Within optB86b-vdW, InGa3P2As2 in R3m (remark: doubtful: it includes the strain energy of another functional's geometry) is found to have an enthalpy of formation of -0.28 eV per atom.

Within r²SCAN, ZrTa2Nb3 in P4/mmm is found to have an enthalpy of formation of 0.05 eV per atom.

cubic perovskite lanthanum aluminate was studied in RPA@r2SCAN, where its enthalpy of formation equals -3.63 eV per atom. In experiments on La2Al2O6 (R-3c), the formation enthalpy is -3588 kJ/mol (298 K).

Within r2SCAN+rVV10, NiIn2 in P4/mmm is found to have an enthalpy of formation of -0.13 eV per atom.